{"formula": "N_O near the a-SiO₂/a-InGaZnO₄ interface", "case": "at a depth of 1.3 Å in amorphous SiO₂ from interface 1", "xc": "HSE06", "remark": "one site in one model; this method missed its lab check", "(+1/0) charge transition level above the VBM of amorphous InGaZnO₄ [eV]": 0.97, "(0/-1) charge transition level above the VBM of amorphous InGaZnO₄ [eV]": 1.91}